DFT results

solid C10H24Cl2GeN6 (SMILES CN(C)C(=[N][Ge]([Cl])([Cl])[N]=C(N(C)C)N(C)C)N(C)C) (molecular crystal, space group P21/c, 4 formula units per primitive cell) was studied in r²SCAN+rVV10//rev-vdW-DF2 (remark: the same calculation in rev-vdW-DF2 missed its lab check on differences between like compounds), where its static sublimation energy (no vibrations) equals 143.5 kJ/mol and its sublimation enthalpy at 298 K (estimated as the static energy minus 2RT) equals 138.6 kJ/mol.
solid Ru(C14H20Si2) (C14H20Si2 has SMILES C[Si](C)(c1ccc[cH-]1)[Si](C)(C)[c-]1cccc1) (molecular solid, P21/c, 4 f.u. per primitive cell, assumed isostructural with the osmium analogue) was studied in r²SCAN+rVV10//rev-vdW-DF2 (remark: the same calculation in rev-vdW-DF2 missed its lab check on differences between like compounds), where its static sublimation energy (no vibrations) equals 119.0 kJ/mol and its sublimation enthalpy at 298 K (estimated as the static energy minus 2RT) equals 114.0 kJ/mol.
Within PBE0-D4//rev-vdW-DF2, the sublimation ZrF4(s) → ZrF4(g) (framework structure, space group P42/m, 8 formula units per primitive cell) (remark: the same calculation in rev-vdW-DF2 missed its lab check on differences between like compounds) is found to have a static sublimation energy (no vibrations) of 207.0 kJ/mol, a sublimation enthalpy at 298 K of 202.6 kJ/mol and a D4 dispersion part of the static sublimation energy of 38.7 kJ/mol.
Within PBE0-D4//rev-vdW-DF2, the sublimation Hf2(hmds)2(NMe2)4Cl2(s) → Hf2(hmds)2(NMe2)4Cl2(g) (crystal of discrete molecules packed in C2/c, 2 f.u. in the primitive cell) (remark: the same calculation in rev-vdW-DF2 missed its lab check on differences between like compounds) is found to have a static sublimation energy (no vibrations) of 140.6 kJ/mol, a sublimation enthalpy at 298 K (estimated as the static energy minus 2RT) of 135.7 kJ/mol and a D4 dispersion part of the static sublimation energy of 172.0 kJ/mol.
the sublimation 2 Be(BH4)2(s) → Be2B4H16(g) (chain structure, space group I41cd, 8 formula units per primitive cell) was studied in rev-vdW-DF2 (remark: this method missed its lab check on differences between like compounds; this functional's sublimation energies depend on the pseudopotentials), where its static sublimation energy (no vibrations) equals 113.5 kJ/mol and its sublimation enthalpy at 298 K equals 107.4 kJ/mol.
Within rev-vdW-DF2, solid Y(C5Me5)2(C6H8N) (C6H8N has SMILES Cc1ccc(C)[n-]1) (crystal of discrete molecules packed in P21/c, 4 f.u. in the primitive cell) (remark: this method missed its lab check on differences between like compounds; this functional's sublimation energies depend on the pseudopotentials) is found to have a static sublimation energy (no vibrations) of 151.6 kJ/mol, a sublimation enthalpy at 298 K (estimated as the static energy minus 2RT) of 146.6 kJ/mol, an energy to separate the crystal into unrelaxed molecules of 157.9 kJ/mol and an energy change of a free molecule on relaxing from its shape in the crystal of -6.3 kJ/mol.
solid Al(C8H13O3)3 (C8H13O3 has SMILES CC([O-])=CC(=O)OC(C)(C)C) (crystal of discrete molecules packed in P21/c, 4 f.u. in the primitive cell) was studied in rev-vdW-DF2 (remark: this method missed its lab check on differences between like compounds; the volume may be wrong, to judge by measurements; this functional's sublimation energies depend on the pseudopotentials), where its static sublimation energy (no vibrations) equals 160.2 kJ/mol, its sublimation enthalpy at 298 K (estimated as the static energy minus 2RT) equals 155.3 kJ/mol, its energy to separate the crystal into unrelaxed molecules equals 173.3 kJ/mol and its energy change of a free molecule on relaxing from its shape in the crystal equals -13.0 kJ/mol.
solid In(C7H13N2)(Me)2 (C7H13N2 has SMILES CN=C(C)C=C(C)[N-]C) (molecular crystal, space group P21212, hypothetical packing copied from the Al analogue) was studied in rev-vdW-DF2 (remark: this method missed its lab check on differences between like compounds; the real compound may be bridged, and far less volatile; this functional's sublimation energies depend on the pseudopotentials), where its static sublimation energy (no vibrations) equals 100.5 kJ/mol, its sublimation enthalpy at 298 K equals 93.9 kJ/mol, its energy to separate the crystal into unrelaxed molecules equals 103.3 kJ/mol and its energy change of a free molecule on relaxing from its shape in the crystal equals -2.8 kJ/mol.